Computed values

r²SCAN gives Ru4AlSn3 (Im-3m) a bulk elastic modulus of 205 GPa.
PET-OMAD-S (machine-learned potential) predicts that PdNiSi4 (R-3m) has a bulk elastic modulus of 136 GPa.
r²SCAN predicts that VAl (Cmmm) has a bulk elastic modulus of 155 GPa.
PET-OMAD-S (machine-learned potential) predicts that C2GeSi7 (Imm2) has a bulk elastic modulus of 116 GPa.
PET-OMAD-S (machine-learned potential) gives Cd2Sn2AsP2Sb (C2) a bulk elastic modulus of 54 GPa.
GGA-PBEsol gives BaPt2Zn3 (P6/mmm) a bulk elastic modulus of 98 GPa.
PET-MAD-S 1.6 (machine-learned potential) predicts that Li2ThGeS4 (P2/m) has a bulk elastic modulus of 45 GPa.
DFT-LDA gives ScAs3Te6 (R3m) a bulk elastic modulus of 43 GPa.
GGA-PBEsol predicts that K2MgCl2I2 (I4/mmm) has a bulk elastic modulus of 19 GPa.
GGA-PBEsol predicts that Ca2NiAuN (P4/mmm) has a bulk elastic modulus of 86 GPa.
PET-MAD-S 1.6 (machine-learned potential) gives CsKLi4LaAcAs4 (Cm) a bulk elastic modulus of 29 GPa.
GGA-PBEsol gives RbGaC2O6 (R-3) a bulk elastic modulus of 61 GPa.
DFT-LDA gives In2Al2SSe3 (Cm) a bulk elastic modulus of 30 GPa.
PET-OMAD-S (machine-learned potential) gives MgAg2SiS4 (Pmn2_1) a bulk elastic modulus of 61 GPa.
GGA-PBEsol predicts that CaMgSe2 (R-3m) has a bulk elastic modulus of 58 GPa.
GGA-PBEsol predicts that Ra4Sr2Se5S (C2/m) has a bulk elastic modulus of 40 GPa.